Ge dangling bond back-bonded to three Ge atoms near the GeO2/Ge(001) interface, 1.5 Å into the Ge from interface 2, total charge -1, reaction: Ge-H + H in a bond of the channel → bare Ge + H2 / DFT (r2SCAN) (remark: one path at one site in one model; the bonds that change differ from those named; may include a change elsewhere in the stack; an end point may not be fully relaxed; the products have a lower arrangement; not checked against measurements) / energy of the transition state relative to the final state: 1.35 eV / ΔE_rxn: -0.13 eV
clean TiN(100), C atom (in C12H29N3Ta; bonded to N and 3 C) of the adsorbed product of the step Ta(NtBu)(NEt2)3 → Ta(NtBu)(NEt2)2* + NEt2*, surface coverage 0.86 nm⁻² / PBEsol ΔSCF on r2SCAN+rVV10 geometries (remark: not checked against measurements; the product may have lower forms; the hole is probably overscreened in this small cell) / core-level C 1s binding-energy shift (relative to C bonded to N and 3 C in gaseous Ta(NtBu)(NEt2)3, after adding the adsorbate-free surface's work function): -0.96 eV
HCl(aq) + Al(OH)2(NHAlCl2(H2O))(H2O)(aq) → Al(OH)2(NH2)(H2O)(aq) + AlCl3(H2O)(aq), in pure water, 1 M undissociated molecules, continuum solvation only / ωB97M-V/C-PCM//B3LYP-D4 (remark: checked against only a few measurements) / ΔG of reaction (25 °C): -42.0 kJ mol⁻¹
S/Cu(110) at a coverage of 5.6 atoms/nm², recoil ejection of S from the surface, outermost S atom with 5 S-Cu bonds to the surface, 5.351 eV recoil along the outward surface normal, 0.72 nm² cell, 0 K, single trajectory / r2SCAN molecular dynamics / force on S at 9.41 fs (positive back toward the surface): 2.44 eV/Å / force on S at 20.47 fs (positive back toward the surface): 3.09 eV/Å / force on S at 34.8 fs (positive back toward the surface): 2.13 eV/Å / force on S at 50.97 fs (positive back toward the surface): 1.16 eV/Å / force on S at 75.64 fs (positive back toward the surface): 0.58 eV/Å / force on S at 109.61 fs (positive back toward the surface): 0.19 eV/Å
single interstitial Co atom in a-AlN, defect charge +1, ensemble average over cells / DFT (r2SCAN) (remark: a learned potential made the glass) / atoms-in-molecules charge of Co in the pre-migration state: 0.35 e / net spin moment at the start of migration: 2 μ_B / NN distance of Co (initial state, IS, of the migration path): 1.86 angstrom / strain energy of the amorphous host at the initial state of the hop: 1.48 eV
a shorted capacitor of polar (Pca21) HfO2 (001) between N-ended HfN(111) electrodes, 8 cation planes thick, rock-salt HfN strained to fit the film, abrupt single-domain model, polarization counted from cubic fluorite / RPBE on r2SCAN+rVV10 geometries (remark: not checked against measurements; the electrode is strained by up to 5.8%; an electrode reconstructed) / out-of-plane electric field in the film (negative when opposite to the polarization): 1.7 MV/cm
reaction RuCp2* → Ru(Cp)* + (Cp)* on Ru(10-15) precovered with 8.9 O per nm², surface cell area 1.69 nm² / optB88-vdW//rev-vdW-DF2 (remark: the same calculation in rev-vdW-DF2 missed its lab check on clean surfaces' barriers; the layer has a lower arrangement that the search missed; the layer rearranges into a higher form than its reference, and a lower one may exist; the search may have missed a lower arrangement of the layer) / transition-state energy referenced to the vapor-phase reactant: -1.79 eV / transition-state energy relative to that on the clean surface, both referenced to the gas phase: 1.29 eV
clean monoclinic ZrO2(001), ordered monolayer of the phosphonic acid C6H7O3P (R-PO(OH)2 → RPO3H* + H*, R = phenyl, H* on a surface anion) / optB88-vdW on rev-vdW-DF2 geometries (remark: this kind of calculation missed its lab check; at one density or more, includes a rearrangement of the surface; at one density or more, protons moved, so the layer isn't quite the equation's product) / optimal packing density in terms of energy per molecule, comparing 2.48 and 3.73: 2.48 molecules/nm²